Simulation summary

Hf₄ZrS₈Te₂ (P3m1), neutral Zr antisite on the Hf site (site 4 of 4), supercell of 45 atoms by HSE06+D3(BJ) (remark: doubtful) => DOS within ~0.4 eV of EF 0.173 states/eV per atom
V2W7 (P-3m1), (10-10) surface, 7.6 Å film by PBEsol => DOS within ~0.2 eV of EF 0.854 states/eV per atom
Ni₃AuSn₆ (112̄0) surface (R3̄m), 4.3-Å-thick slab by HSE06 (remark: doubtful) => DOS within ~0.2 eV of EF 0.392 states/eV per atom
TiSe₂S (P2₁/m) by HSE06+D3 => average distance between each S atom and its closest neighbour 2.175 Å, average distance between each Se atom and its closest neighbour 2.376 Å